According to GGA-PBEsol, Eu2O2S (space group P-3m1) has a computed non-4f bandgap E_g (Hubbard-I limit) of 2.8 eV.